Al$_2$InBP$_4$ (R3m, #160) was studied in DFT-HSE06, where its calculated minimum direct band gap equals 0.865 eV.
Within DFT-r2SCAN, ZnCAs$_2$ (R$\bar{3}$m, #166) is found to have a density of states within about 0.2 eV of the Fermi energy of 0.404 states/eV per atom and a Fermi-surface average of v$_F$ of 7.135 10⁵ m/s.
Within DFT (LDA), CaMg$_2$I$_6$ (C2/m, #12) is found to have an atomic volume of 34.1 Å^3/atom.
B$_7$N$_4$P$_3$ (I$\bar{4}$m2, #119) was studied in GFN1-xTB (tight binding), where its m$_h$* (harmonic average over directions) equals 0.519 m₀.
TiPd3Zn2 (P4/mmm) was studied in optB86b-vdW, where its density of states within about 0.2 eV of the Fermi energy equals 0.560 states/eV per atom, its electron spin polarization in an energy window around E$_F$ equals -3.20 % and its largest local magnetic moment (spin contribution) equals 0.247 Bohr magnetons.
Within DFT-HSE06, SiGe (P-4m2) (+2% uniaxial strain along [100]) is found to have a calculated minimum direct band gap of 0.920 eV.
Within PBEsol+D3(BJ), AlInPSb (Pmm2, #25) (biaxial ε$_∥$ = -3%, (001) plane) is found to have an energy relative to the unstrained structure of 13.63 meV atom⁻¹ and a mean biaxial stress (tension positive) of -2.847 GPa.
Co$_2$MnLu$_2$ (Immm, #71) was studied in PBEsol+DMFT, where its maximum long-time d-shell magnetic moment in the paramagnetic phase equals 2.571 Bohr magnetons and its highest instantaneous on-site magnetic moment of the d electrons equals 3.009 Bohr magnetons.
Within HSE12s, Mo3Cu2 (I4/mmm) is found to have a density of states within about 0.2 eV of the Fermi energy of 0.662 states/eV per atom.
L21 AlNi$_2$Ta was studied in DFT-HSE06, where its E$_f$ equals -0.49 eV atom⁻¹.
Within DFT-HSE06, PdP$_2$ (C2/c, #15) is found to have an atomic volume of 16.7 Å^3/atom.
Within vdW-DF-C09, Ag$_3$ScAs$_2$O$_8$ (C2/m, #12) (P = 6 GPa) is found to have a calculated minimum direct band gap of 1.272 eV.
half-Heusler PtTiGe (uniaxial [001] strain of +2%) was studied in WC, where its lowest zone-centre optic mode frequency (negative when imaginary) equals 187.8 1/cm.
Within SG4, Au$_4$Si (I$\bar{4}$2m, #121) (uniaxial [110] strain of -4.5%) (remark: without LO-TO splitting) is found to have a highest Γ-point phonon frequency of 346 1/cm.
ZnCd$_6$Se$_7$ (R3m, #160) (in the unit cell of Cd$_6$ZnS$_7$) was studied in B3LYP+SOC, where its calculated minimum direct band gap equals 1.927 eV.
Within DFT-r2SCAN, TiGaSi (Cmcm) (-0.8% uniaxial strain along [010]) is found to have a lattice constant a of 3.655 Å, a lattice parameter b of 13.48 Å, a lattice parameter c of 3.621 Å, a volumetric mass density of 5.423 g/cc, a ⟨d$_{NN}$⟩ of 2.548 Å and a shortest Si–neighbor distance in the first coordination shell of 2.468 Å.
Cu$_3$BaO$_4$ (Cmmm, #65) (uniaxial [001] strain of +4.5%) was studied in DFT-PBEsol (remark: doubtful; without LO-TO splitting), where its highest Γ-point phonon frequency equals 558 1/cm.
Within optB86b-vdW, Al$_3$AsSb$_2$ (I$\bar{4}$m2, #119) is found to have a bulk modulus B$_0$ of 57 GPa.
Hf2Pb (Cmcm) was studied in optB88-vdW, where its density of states within about 0.2 eV of the Fermi energy equals 0.821 states/eV per atom.
Within DFT-HSE06, W3TiC4 (Pmm2) (remark: doubtful: it includes the strain energy of another functional's geometry) is found to have an E$_f$ of -0.17 eV atom⁻¹.
GaAlS2Se (Cm) was studied in DFT-HSE06, where its atomic volume equals 23.4 Å^3/atom.
RhTiAs (F$\bar{4}$3m, #216) was studied in DFT-r2SCAN, where its E$_f$ equals -1.02 eV atom⁻¹.
Cu$_2$SiO$_4$ (I$\bar{4}$2d, #122) (biaxial ε$_∥$ = +1.6%, (001) plane) was studied in HSE03 (remark: doubtful), where its calculated electronic band gap equals 2.29 eV.
Within PET-OMat-S (machine-learned potential), SnZnNa$_2$STe$_3$ (Cm, #8) is found to have an arithmetic mean of the Voigt and Reuss shear moduli of 6.90 GPa, an E$_{VRH}$ of 18.95 GPa, a ν$_H$ of 0.373, a longitudinal sound velocity v$_l$ (polycrystalline) of 2.934 km s⁻¹, an aggregate shear-wave velocity V$_S$ of 1.322 km s⁻¹ and a Θ$_D$ (elastic) of 137.2 K.
Sr$_2$CN$_2$F$_2$ (P$\bar{3}$m1, #164) was studied in GLLB-SC, where its effective mass of electrons equals 0.66 m₀.
Within DFT-HSE06, GaRu$_3$Ti$_2$ (P4/mmm, #123) is found to have a calculated electronic band gap of 0.00 eV.
AlRbPH (P6$_3$mc, #186) (biaxial ε$_∥$ = -1.5%, (0001) plane) was studied in B3LYP+SOC, where its calculated minimum direct band gap equals 3.655 eV, its energy relative to the unstrained structure equals 3.494 meV atom⁻¹ and its mean biaxial stress (tension positive) equals -1.698 GPa.
Within LDA+U, Y2PdAg (P4/mmm) is found to have a Fermi-surface average of v$_F$ of 5.465 10⁵ m/s.
Zr$_3$LuN$_4$ (Pm$\bar{3}$m, #221) was studied in DFT-r2SCAN, where its density of states within about 0.2 eV of the Fermi energy equals 0.270 states/eV per atom.
LaAcCs$_2$S$_4$ (P2/m, #10) was studied in r2SCAN+SOC (remark: doubtful), where its m$_h$* (harmonic average over directions) equals 0.828 m₀.
Within MACE-MPA-0 (machine-learned potential), Al$_2$In$_4$P$_3$Sb$_3$ (P3m1, #156) (uniaxial [11$\bar{2}$0] strain of +1.6%) (remark: without LO-TO splitting) is found to have a highest Γ-point phonon frequency of 397 1/cm.
Pd$_2$HfP$_2$ (P$\bar{3}$m1, #164) was studied in AM05, where its atomic volume equals 15.9 Å^3/atom.